First-principles data

compound & system & method & remark & highest zone-center phonon frequency [cm⁻¹] \\
\hline
arsenopyrite FeAsS & 1.5 GPa & PET-OMAD-S (machine-learned potential) & without LO-TO splitting & 467 \\